Q: What does HSE06@PBE give for orthorhombic GaAl2BN4 [Pmm2, orthorhombic]?
A: The calculated band gap is 3.9 eV.

Task: estimate the DFT-PBEsol result for TiGeSi2O8 [Immm] (-2% biaxial strain in the (100) plane).
Answer: hole mass (harmonic mean over directions) 1.357 m_e, energy relative to the unstrained cell 10.29 meV/atom and mean in-plane stress, positive in tension -9.490 GPa

Q: What does DFT-r2SCAN give for trigonal Al3PAs2 [P3m1, trigonal]?
A: The elastic constant C13 is 39.74 GPa, the elastic constant C33 is 162.1 GPa, the elastic constant C44 is 41.55 GPa, the Poisson's ratio (Hill average) is 0.255, the Vickers hardness (empirical estimate) is 7.114 GPa and the longitudinal speed of sound in a polycrystal is 6.609 km/s.

Q: What does DFT-r2SCAN give for tetragonal SrPbO3 [I4/mcm, tetragonal]?
A: The mean electron mass is 0.24 electron masses.